Within rev-vdW-DF2, Co(CH₂CHCH₂)(CO)₃(ads) on (Co,Si)-terminated CoSi(100) (Si precoverage = 14.1 atoms/nm²) (surface cell area 1.56 nm²) (remark: the surface itself rearranges) is found to have a d(Co_ads–Si_surf), shortest of 2.59 Å and a d(C_ads–Si_surf), shortest of 1.95 Å.